First-principles data

When NaYbP2O7 (P2_1/c) is calculated with r2SCAN shifted to the HSE06 gap, the nc(589 nm) is 1.53, the refractive index n along [010] at λ = 589 nm is 1.54 and the refractive index at 589 nm normal to the bc plane is 1.54.
We ran r2SCAN shifted to the HSE06 gap on CeHfGe2O8 (I-4m2) and found that its n(E ⊥ c) at 589 nm is 2.05 and its nc(589 nm) is 2.08.
We ran r2SCAN+rVV10 shifted to the HSE06 gap on Cs3Y3ZrS8 (R-3m) and found that its n(E ⊥ c) at 589 nm is 2.37 and its nc(589 nm) is 2.24.
We ran r2SCAN+rVV10 shifted to the HSE06 gap on AgAlGeSe4 (I-4) and found that its n(E ⊥ c) at 589 nm is 2.82 and its nc(589 nm) is 2.79.